Calculations on the reaction CoCp2 → Co(C5H5)* + C5H5* (CoCp2 = bis(cyclopentadienyl)cobalt) on amorphous HfO2 surface bearing 6.7 OH groups per nm² (1.19 nm² supercell, gas pressure 10 Pa) with transition-state theory on optB88-vdW//r2SCAN+rVV10 (remark: r2SCAN+rVV10 missed its lab check on sticking probabilities; a lower path may exist; a spin crossing wasn't calculated; a structure isn't fully relaxed; its electronic state is in doubt; one patch of a glass that a learned potential made; the path was followed in a higher electronic state; the saddle covers only part of the step; with estimated vibrations) yield a base-10 logarithm of the unimolecular rate constant from the adsorbed state in s⁻¹ at 250 °C of -6.1. With transition-state theory on HSE06-D3(BJ)//r2SCAN+rVV10, we obtain for the reaction Ru(tmm)(CO)3 → Ru(tmm)(CO)2* + CO (Ru(tmm)(CO)3 = tricarbonyl(trimethylenemethane)ruthenium) at a full inhibitor layer of octylphosphonic acid (bound by OctPO3H2 + OH* → PC8H18O3* + H2O; 4.1 per nm²), less one molecule per cell, on amorphous SiO2 surface bearing 4.1 OH groups per nm² (1.45 nm² supercell, gas pressure 10 Pa) (remark: not checked against measurements; a higher saddle may lie on the way; from a constrained structure, not a true saddle; one patch of a glass that a learned potential made; the reference layer relaxed to a lower form; the slab has a lower form; with estimated vibrations) a base-10 logarithm of the unimolecular rate constant from the adsorbed state in s⁻¹ at 250 °C of -11.7.